Simulation summary

* bare, unpassivated (110) RuAl, surface Ru atom (bonded to 2 H, 6 Al and 4 Ru, and to B of the adsorbate; 0.3 Å above the adsorbate-free surface's top heavy atom) beside intact adsorbed B2H6, θ = 1.00 nm⁻²: r²SCAN ΔSCF on r²SCAN+rVV10 geometries (remark: its lab check passed, but had no case like this; at best metastable, as a reacted form is lower) core-level Ru 3d5/2 binding-energy shift (relative to the substrate's own line) 0.46 eV, initial-state part of the Ru 3d5/2 shift (relative to the substrate's own line) 0.60 eV, final-state (screening) part of the Ru 3d5/2 shift (relative to the substrate's own line) -0.14 eV